We ran DFT-r2SCAN on monoclinic BiCuO2 (space group C2/m) and found that its magnetic moment is 0.00 μB per atom.
When monoclinic SbS2 (space group C2/m) is calculated with r²SCAN+D4, the magnetic moment is 0.00 μB per atom.
We ran DFT-r2SCAN on CrHfNb10Te16 (space group Pm) and found that its magnetic moment is 0.00 μB per atom.
When trigonal BiMgTeI3 (space group P3m1) is calculated with r²SCAN+rVV10, the magnetic moment is 0.00 μB per atom.
We ran r²SCAN+U+rVV10 on monoclinic In2W2O7 (space group P2_1/c) and found that its magnetic moment is 0.00 μB per atom.
We ran DFT-PBEsol on orthorhombic CaLa3Ga4 (space group Pmmn) and found that its magnetic moment is 0.00 μB per atom.
We ran DFT-r2SCAN on trigonal Mg3W4(OH)S8Cl5 (space group P3) and found that its magnetic moment is 0.00 μB per atom.
We ran r²SCAN+rVV10 on cubic LiAc3GeTe3 (space group I4_132) and found that its magnetic moment is 0.00 μB per atom.